{"compound": "Sr4N4ClF", "space_group": "C2", "method": "r2SCAN", "average distance from the Sr site to its first coordination shell [Å]": 2.720}
{"compound": "Sr2SOCl2", "space_group": "C2", "method": "HSE06+D3", "average distance from the Sr site to its first coordination shell [Å]": 2.461}
{"compound": "In2Sr3Ge4", "space_group": "C2/m", "method": "r2SCAN", "average distance from the Sr site to its first coordination shell [Å]": 3.377}